Simulation summary

We ran PW6B95-D3(BJ)//ωB97X-D3(BJ) on the gas-phase protolysis SiH(CH3)3 + N2H4 → Si(CH3)3(NHNH2) + H2 (remark: the same calculation in ωB97M-V missed its lab check on activation energies) and found that its enthalpy of activation at 298 K (singlet pathway, from separated reactants) is 164.2 kJ mol⁻¹. We ran PW6B95-D3(BJ)//ωB97X-D3(BJ) on the gas-phase protolysis MoCp(CO)2(NO) + HCOOH → Mo(HCOO)(CO)2(NO) + CpH (remark: the same calculation in ωB97M-V missed its lab check on activation energies) and found that its enthalpy of activation at 298 K (singlet pathway, from separated reactants) is 128.4 kJ mol⁻¹. When the gas-phase reaction GaMe2(NEtMe) → GaHMe2 + MeN=CHMe is calculated with r2SCAN-D4//PBE0-D3(BJ) (remark: not checked against measurements), the enthalpy of activation, ΔH‡, at T = 298 K for one step is 133.0 kJ mol⁻¹. We ran ωB97M(2)//PBE0-D3(BJ) on the gas-phase reaction Ni(dmap)2 + H2 → NiH(dmap) + Hdmap (dmap: 1-dimethylamino-2-propoxo) (remark: not checked against measurements; the saddle lies below the separated products; a ground state's spin is unsure; the products need a change of spin; oxidative addition wasn't searched) and found that its ΔH‡ (298 K), one step, relative to separated reactants is 161.9 kJ mol⁻¹. We ran r2SCAN-D4//PBE0-D3(BJ) on the gas-phase reaction ZrI4 + H2S → ZrI3(SH) + HI (remark: not checked against measurements; the barrier from the reactants' complex may be much higher) and found that its ΔH‡ (298 K), one step, relative to separated reactants is 52.1 kJ mol⁻¹. We ran PBE0-D3(BJ)//ωB97X-D3(BJ) on the gas-phase reaction between SiH4 and atomic O yielding SiH3 and OH by abstraction (remark: the same calculation in ωB97M-V missed its lab check on activation energies; a structure keeps a stray imaginary mode) and found that its 298 K activation enthalpy for the triplet channel measured from the separated-reactant asymptote is -13.8 kJ mol⁻¹. When the gas-phase reaction Si2H6 + HF → SiH3F + SiH4 is calculated with r2SCAN-D4//PBE0-D3(BJ) (remark: not checked against measurements; the barrier from the reactants' complex may be much higher), the ΔH‡ (298 K), one step, relative to separated reactants is 123.5 kJ mol⁻¹. We ran ωB97M(2)//PBE0-D3(BJ) on the gas-phase reaction AlCl2(NiPr2) → AlHCl2 + iPrN=CMe2 (remark: not checked against measurements; the saddle lies below the separated products) and found that its enthalpy of activation, ΔH‡, at T = 298 K for one step is 127.5 kJ mol⁻¹. When the gas-phase reaction RhI3 + NH3 → RhI2(NH2) + HI is calculated with ωB97M(2)//PBE0-D3(BJ) (remark: not checked against measurements; the saddle lies below the separated products; the barrier from the reactants' complex may be much higher), the ΔH‡ (298 K), one step, relative to separated reactants is 63.6 kJ mol⁻¹. When the gas-phase oxidative addition CoCp(CO) + H2O → CoHCp(OH)(CO) is calculated with CCSD(T)//ωB97X-D3(BJ) (remark: the same calculation in ωB97M-V missed its lab check on activation energies; a large T1 diagnostic; its basis overbinds saddles with such heavy atoms, so the barrier is probably too low), the enthalpy of activation at 298 K (singlet pathway, from separated reactants) is 47.8 kJ mol⁻¹. We ran ωB97M(2)//PBE0-D3(BJ) on the gas-phase reaction Sn(OtBu)2 → Sn(OH)(OtBu) + Me2C=CH2 (remark: not checked against measurements) and found that its enthalpy of activation, ΔH‡, at T = 298 K for one step is 240.1 kJ mol⁻¹. We ran r2SCAN-D4//PBE0-D3(BJ) on the gas-phase reaction InMe3 + H2S → InMe2(SH) + CH4 (remark: not checked against measurements; the barrier from the reactants' complex may be much higher) and found that its ΔH‡ (298 K), one step, relative to separated reactants is 14.2 kJ mol⁻¹. When the gas-phase protolysis Rh(Me-amd)(CO)2 + CH3OH → Rh(CH3O)(CO)2 + HMe-amd (HMe-amd: N,N'-dimethylacetamidine, Me-amd: N,N'-dimethylacetamidinate) is calculated with ωB97M-V//ωB97X-D3(BJ) (remark: this method missed its lab check on activation energies; the saddle lies below the separated products), the enthalpy of activation at 298 K (singlet pathway, from separated reactants) is 15.0 kJ mol⁻¹. We ran PBE0-D3(BJ)//ωB97X-D3(BJ) on the gas-phase conversion of TaF5 to Ta(SiH3)F4 via silylation by SiH4 with release of HF (remark: not checked against measurements) and found that its enthalpy of activation at 298 K (singlet pathway, from separated reactants) is 167.8 kJ mol⁻¹. When CuI + SiH3 → Cu + SiH3I (abstraction, gas phase) is calculated with r2SCAN-D4//ωB97X-D3(BJ) (remark: the same calculation in ωB97M-V missed its lab check on activation energies; the saddle lies below the separated products), the doublet TS enthalpy relative to isolated reactants (T = 298 K) is -73.1 kJ mol⁻¹. When the gas-phase reaction CH2CHCHCH2 → CH2CCCH2 + H2 is calculated with ωB97M-V//PBE0-D3(BJ) (remark: this method missed its lab check on main-group barriers), the ΔH‡ at 298 K for one step is 479.4 kJ mol⁻¹. When the gas-phase reaction AlH2(N(CH3)2) → AlH3 + CH3NCH2 is calculated with optB88-vdW//PBE0-D3(BJ) (remark: the same calculation in ωB97M-V missed its lab check on main-group barriers; the saddle lies below the separated products), the ΔH‡ at 298 K for one step is 140.3 kJ mol⁻¹. When the gas-phase reaction RuO4 + HOSiH2OSiH2OH → RuO3(OSiH2OSiH2OH)(OH) (path: proton relay through the neighboring OH; second reactant: a molecular model of a pair of neighbouring silanols; surface modeled: silica) is calculated with CCSD(T)//ωB97X-D3(BJ) (remark: not checked against measurements; the direct proton transfer may be lower), the enthalpy of activation at 298 K (singlet pathway, from separated reactants) is 120.0 kJ mol⁻¹. When the gas-phase reaction AsH2(tBu) + NH3 → AsH(tBu)(NH2) + H2 is calculated with ωB97M-V//PBE0-D3(BJ) (remark: not checked against measurements; the barrier from the reactants' complex may be much higher), the ΔH‡ (298 K), one step, relative to separated reactants is 229.2 kJ mol⁻¹, the one-step free-energy barrier at T = 298 K and p = 1 bar, measured from the isolated reactants is 275 kJ mol⁻¹, the one-step free-energy barrier at T = 500 K and p = 1 bar, measured from the isolated reactants is 307 kJ mol⁻¹ and the one-step free-energy barrier at T = 700 K and p = 1 bar, measured from the isolated reactants is 339 kJ mol⁻¹. When the gas-phase reaction LaMe3 + H2O → LaMe2(OH) + CH4 is calculated with ωB97M(2)//PBE0-D3(BJ) (remark: not checked against measurements; the reactants first form a complex; the barrier from the reactants' complex may be much higher), the ΔH‡ (298 K), one step, relative to separated reactants is -78.1 kJ mol⁻¹. We ran r2SCAN-D4//ωB97M-V on the gas-phase reaction InI3 + HF → InFI2 + HI (remark: not checked against measurements; the saddle lies below the separated products; the barrier from the reactants' complex may be much higher) and found that its ΔH‡ (298 K), one step, relative to separated reactants is 30.1 kJ mol⁻¹. When the gas-phase reaction WBr4 + SiH4 → WHBr3 + SiH3Br is calculated with ωB97M-V//PBE0-D3(BJ) (remark: not checked against measurements; oxidative addition wasn't searched), the ΔH‡ (298 K), one step, relative to separated reactants is 77.7 kJ mol⁻¹, the one-step free-energy barrier at T = 298 K and p = 1 bar, measured from the isolated reactants is 118 kJ mol⁻¹, the one-step free-energy barrier at T = 500 K and p = 1 bar, measured from the isolated reactants is 145 kJ mol⁻¹ and the one-step free-energy barrier at T = 700 K and p = 1 bar, measured from the isolated reactants is 171 kJ mol⁻¹. When the gas-phase abstraction MoO2(acac)2 + H → MoO2(CH3C(O)CHC(CH2)O)(acac) + H2 (acac: acetylacetonate) is calculated with PBE0-D3(BJ)//ωB97X-D3(BJ) (remark: the same calculation in ωB97M-V missed its lab check on activation energies), the doublet TS enthalpy relative to isolated reactants (T = 298 K) is 13.9 kJ mol⁻¹. When the gas-phase protolysis WOF4 + HI → WOF3I + HF is calculated with CCSD(T)//ωB97X-D3(BJ) (remark: the same calculation in ωB97M-V missed its lab check on activation energies; its basis overbinds saddles with such heavy atoms, so the barrier is probably too low), the enthalpy of activation at 298 K (singlet pathway, from separated reactants) is 54.1 kJ mol⁻¹. When the gas-phase oxidative addition MoHCp(CO)2 + NH3 → MoH2(NH2)Cp(CO)2 is calculated with ωB97M-V//ωB97X-D3(BJ) (remark: this method missed its lab check on activation energies), the enthalpy of activation at 298 K (singlet pathway, from separated reactants) is 26.9 kJ mol⁻¹. When the gas-phase reaction Sn(OtBu)4 + H2O → Sn(OH)(OtBu)3 + tBuOH is calculated with r2SCAN-D4//PBE0-D3(BJ) (remark: not checked against measurements; the saddle lies below the separated products; the barrier from the reactants' complex may be much higher), the ΔH‡ (298 K), one step, relative to separated reactants is -4.5 kJ mol⁻¹. When the gas-phase reaction SeH(vinyl) → SeH2 + C2H2 is calculated with r2SCAN-D4//PBE0-D3(BJ) (remark: not checked against measurements), the enthalpy of activation, ΔH‡, at T = 298 K for one step is 311.2 kJ mol⁻¹. We ran CCSD(T)//PBE0-D3(BJ) on the gas-phase reaction LaCp3 + H2O → LaCp2(OH) + CpH (remark: not checked against measurements; the saddle lies below the separated products; the barrier from the reactants' complex may be much higher) and found that its ΔH‡ (298 K), one step, relative to separated reactants is 36.7 kJ mol⁻¹. When the gas-phase reaction Ir(iPr-amd)(CO)2 + H2 → IrH(CO)2 + HiPr-amd (iPr-amd: N,N'-diisopropylacetamidinato) is calculated with ωB97M-V//PBE0-D3(BJ) (remark: not checked against measurements; the saddle lies below the separated products; oxidative addition wasn't searched), the ΔH‡ (298 K), one step, relative to separated reactants is 95.5 kJ mol⁻¹, the one-step free-energy barrier at T = 298 K and p = 1 bar, measured from the isolated reactants is 136 kJ mol⁻¹, the one-step free-energy barrier at T = 500 K and p = 1 bar, measured from the isolated reactants is 164 kJ mol⁻¹ and the one-step free-energy barrier at T = 700 K and p = 1 bar, measured from the isolated reactants is 192 kJ mol⁻¹. We ran PBE0-D3(BJ) on the gas-phase reaction MoOF4 + NH3 → MoOF3(NH2) + HF (remark: not checked against measurements; the barrier from the reactants' complex may be much higher) and found that its ΔH‡ (298 K), one step, relative to separated reactants is 71.4 kJ mol⁻¹ and its Eyring activation entropy of one step at 298 K and 1 bar, with separated reactants as reference is -147 J/(mol K). When the insertion reaction SiCl4 + SiH2 → SiH2ClSiCl3 in the gas phase is calculated with PW6B95-D3(BJ)//ωB97X-D3(BJ) (remark: the same calculation in ωB97M-V missed its lab check on activation energies), the enthalpy of activation at 298 K (singlet pathway, from separated reactants) is -19.7 kJ mol⁻¹. When the gas-phase reaction SiI3OCH3 → SiIOCH3 + I2 is calculated with RPBE//PBE0-D3(BJ) (remark: the same calculation in ωB97M-V missed its lab check on main-group barriers), the ΔH‡ at 298 K for one step is 242.8 kJ mol⁻¹.